- initially bare Pd(110), after adsorbing 18.7 Cl per nm², removal of one surface atom as PdCl2(g), 0.86 nm² cell: RPBE//r2SCAN+rVV10 (remark: not checked against measurements; a rebuilt layer, which a real surface needn't reach; an upper bound; its electronic state is in doubt; r2SCAN+rVV10's magnetism here may be an artefact) removal energy (at the easiest site found, with any ligands taken from the surface) 2.29 eV
- TiO2(110) (rutile, initially clean) + 3.5 HF(ads) per nm², removal of one surface atom as H2O(g), 1.15 nm² cell: HSE06//r2SCAN+rVV10 (remark: not checked against measurements; a rebuilt layer, which a real surface needn't reach; an upper bound; sensitive to the slab's thickness) removal energy (at the easiest site found, with any ligands taken from the surface) 0.91 eV
- hydroxylated α-quartz SiO2(0001) with 9.7 geminal silanols per nm², after adsorption of 4.2 HF per nm², removal of one surface atom as SiF4(g), 1.44 nm² cell: HSE06//r2SCAN+rVV10 (remark: not checked against measurements; a rebuilt layer, which a real surface needn't reach; an upper bound) removal energy (at the easiest site found, with any ligands taken from the surface) 3.09 eV
- initially bare amorphous InGaZnO4 surface at an adsorbed HF coverage of 6.0 nm⁻², removal of one surface atom as H2O(g), 1.16 nm² cell: rev-vdW-DF2//r2SCAN+rVV10 (remark: not checked against measurements; a rebuilt layer, which a real surface needn't reach; an upper bound; one patch of a glass that a learned potential made) removal energy (at the easiest site found, with any ligands taken from the surface) 1.30 eV
- w-ZnO(10-10) (wurtzite) following HBr adsorption on the clean surface to θ = 1.5 nm⁻², removal of one surface atom as H2O(g), 1.34 nm² cell: HSE06//r2SCAN+rVV10 (remark: not checked against measurements; an upper bound) removal energy (at the easiest site found, with any ligands taken from the surface) 3.52 eV
- I/Pt(111) with 11.2 I atoms nm⁻² adsorbed on the originally clean surface, removal of one surface atom as PtI2(g), 0.80 nm² cell: rev-vdW-DF2//r2SCAN+rVV10 (remark: not checked against measurements; a rebuilt layer, which a real surface needn't reach; an upper bound) removal energy (at the easiest site found, with any ligands taken from the surface) 3.70 eV
- O/Rh(100) with 10.5 O atoms nm⁻² adsorbed on the originally clean surface, removal of one surface atom as Rh(g), 1.15 nm² cell: r2SCAN+rVV10 (remark: not checked against measurements; a rebuilt layer, which a real surface needn't reach; an upper bound; r2SCAN+rVV10's magnetism here may be an artefact) removal energy (at the easiest site found, with any ligands taken from the surface) 7.43 eV
- initially bare CoSi2(111), ending in a Si-Co-Si trilayer, after adsorbing 8.2 F per nm², removal of one surface atom as SiF4(g), 1.10 nm² cell: rev-vdW-DF2//r2SCAN+rVV10 (remark: not checked against measurements; an upper bound) removal energy (at the easiest site found, with any ligands taken from the surface) 2.30 eV
- initially bare RuAl(110), after adsorbing 12.0 O per nm², removal of one surface atom as RuO4(g), 1.00 nm² cell: r2SCAN+rVV10 (remark: not checked against measurements; a rebuilt layer, which a real surface needn't reach; an upper bound; r2SCAN+rVV10's magnetism here may be an artefact; this coverage is unstable against its neighbours, or a lower structure was missed) removal energy (at the easiest site found, with any ligands taken from the surface) 13.63 eV
- hydroxylated (0001) surface of α-Al2O3, carrying 15.3 bridging OH per nm², with 4.4 HCl per nm² adsorbed, removal of one surface atom as H2O(g), 1.37 nm² cell: HSE06//r2SCAN+rVV10 (remark: not checked against measurements; an upper bound) removal energy (at the easiest site found, with any ligands taken from the surface) 1.02 eV
- initially bare cubic TaN(100), after replacing 10.4 N per nm² by O, removal of one surface atom as Ta(g), 0.77 nm² cell: RPBE//r2SCAN+rVV10 (remark: not checked against measurements; a rebuilt layer, which a real surface needn't reach; an upper bound; the starting surface has a lower form) removal energy (at the easiest site found, with any ligands taken from the surface) 9.92 eV
- initially bare Cu(110), after adsorbing 11.2 Br per nm², removal of one surface atom as Cu(g), 0.72 nm² cell: rev-vdW-DF2//r2SCAN+rVV10 (remark: not checked against measurements; a rebuilt layer, which a real surface needn't reach; an upper bound) removal energy (at the easiest site found, with any ligands taken from the surface) 3.73 eV
- initially bare Ru(0001), after adsorbing 15.9 Br per nm², removal of one surface atom as RuBr2(g), 0.76 nm² cell: RPBE//r2SCAN+rVV10 (remark: not checked against measurements; a rebuilt layer, which a real surface needn't reach; an upper bound) removal energy (at the easiest site found, with any ligands taken from the surface) 0.95 eV
- bare buckled-dimer Ge(100), p(2×2) cell, following fluorine adsorption to 6.3 × 10¹⁴ cm⁻², removal of one surface atom as GeF2(g), 1.28 nm² cell: HSE06//r2SCAN+rVV10 (remark: not checked against measurements; an upper bound) removal energy (at the easiest site found, with any ligands taken from the surface) 2.62 eV
- H/Ni(110) with 2.9 H atoms nm⁻² adsorbed on the originally clean surface, removal of one surface atom as Ni(g), 0.68 nm² cell: r2SCAN+rVV10 (remark: not checked against measurements; an upper bound; its electronic state is in doubt) removal energy (at the easiest site found, with any ligands taken from the surface) 5.37 eV
- monolayer Cl-terminated Si(111) (one Cl per top Si atom) after uptake of a further 1.7 Cl atoms per nm², removal of one surface atom as SiCl2(g), 1.15 nm² cell: rev-vdW-DF2//r2SCAN+rVV10 (remark: not checked against measurements; a rebuilt layer, which a real surface needn't reach; an upper bound) removal energy (at the easiest site found, with any ligands taken from the surface) 1.48 eV